Calculated properties

monoclinic CrSbI6 (space group C2) by r2SCAN+U+rVV10 → shortest Cr–I bond length 2.75 Å, shortest Sb–I bond length 3.00 Å
cubic VMn2Fe (space group F-43m) by DFT-r2SCAN → Mn–Mn nearest-neighbor distance 2.61 Å, shortest V–Fe bond length 2.61 Å, shortest V–Mn bond length 2.61 Å
hexagonal TiH2Cl3 (space group P6_3/mmc) by r2SCAN+U+rVV10 → H–H nearest-neighbor distance 0.74 Å, shortest Ti–Cl bond length 2.42 Å
orthorhombic SrAgZn (space group Pnma) by DFT-r2SCAN → shortest Ag–Zn bond length 2.74 Å, shortest Sr–Ag bond length 3.26 Å